TiRuRhIn in P4/nmm by DFT (r2SCAN) → product of λ and the phonons' mean square energy 27 meV², logarithmic mean energy of the phonons that couple in r2SCAN 17.7 meV
Sc4CS2 in Cmmm by DFT (r2SCAN) → product of λ and the phonons' mean square energy 306 meV², logarithmic mean energy of the phonons that couple in r2SCAN 28.2 meV
ZrCuGeAs in P4/nmm by DFT-PBEsol → product of λ and the phonons' mean square energy 70 meV², logarithmic mean energy of the phonons that couple 20.7 meV
PdAu2 in Immm by DFT (r2SCAN) → product of λ and the phonons' mean square energy 16 meV², logarithmic mean energy of the phonons that couple in r2SCAN 11.5 meV
LuTe3 in Cmcm by DFT-PBEsol → product of λ and the phonons' mean square energy 61 meV², logarithmic mean energy of the phonons that couple 11.9 meV
β-MgPd3 in Pm-3m by DFT-PBEsol → product of λ and the phonons' mean square energy 67 meV², logarithmic mean energy of the phonons that couple 13.1 meV
Li2BaAg2Bi2 in R-3m by DFT-PBEsol → product of λ and the phonons' mean square energy 44 meV², logarithmic mean energy of the phonons that couple 8.6 meV
ScPtZn in Cmcm by DFT-PBEsol → product of λ and the phonons' mean square energy 96 meV², logarithmic mean energy of the phonons that couple 14.5 meV, thermodynamic critical field at 0 K 0 mT
β′-AgZn in Pm-3m by DFT-PBEsol → product of λ and the phonons' mean square energy 56 meV², logarithmic mean energy of the phonons that couple 9.1 meV
CaIrSn2 in Cmcm by DFT-PBEsol → product of λ and the phonons' mean square energy 68 meV², logarithmic mean energy of the phonons that couple 12.4 meV
TiP-type HfP by DFT-PBEsol → product of λ and the phonons' mean square energy 134 meV², logarithmic mean energy of the phonons that couple 16.6 meV, thermodynamic critical field at 0 K 0 mT
ScIr3B in Pm-3m by DFT-PBEsol → product of λ and the phonons' mean square energy 130 meV², logarithmic mean energy of the phonons that couple 13.2 meV
ThSb2 in P4/nmm by DFT-PBEsol → product of λ and the phonons' mean square energy 43 meV², logarithmic mean energy of the phonons that couple 11.1 meV
BaIrP in P213 by DFT-PBEsol → product of λ and the phonons' mean square energy 206 meV², logarithmic mean energy of the phonons that couple 16.6 meV
LuCuSn in P6_3mc by DFT-PBEsol → product of λ and the phonons' mean square energy 20 meV², logarithmic mean energy of the phonons that couple 13.6 meV
D019 MgCd3 in P63/mmc by DFT-PBEsol → product of λ and the phonons' mean square energy 59 meV², logarithmic mean energy of the phonons that couple 9.1 meV